Simulation summary

formula & space group & case & theory & result \\
\hline
LaCoPO & No. 129 & - & Boltzmann equation in the hybrid HSE06 & share of the lattice thermal conductivity that is tunnelling between modes at 300 K by the Boltzmann equation in HSE06 0.70 %; mean width of the phonons, as a share of their frequency, at 300 K by the Boltzmann equation in HSE06 0.92 % \\
ScInO$_3$ & No. 185 & - & r2SCAN & net moment 0.00 μB/atom \\
ScNiIrSi$_3$ & No. 139 & (110) surface plane, no spin & r2SCAN & work function 4.26 eV \\
BeAl$_2$SiN$_4$ & No. 7 & temperature: 300, grain: 20 & HSE06 & lattice thermal conductivity along c at 300 K by the Boltzmann equation in HSE06 125.53 W/(m K) \\